DFT results

With PBEsol, we obtain for Cl substituting for Ni at the Σ3 (112)[1-10] symmetric tilt grain boundary in CsCl-type NiAl (1.24 solute atoms per nm²) (remark: not checked against measurements) a segregation energy relative to the equivalent site in bulk NiAl (negative if bound), most stable site of -0.54 eV.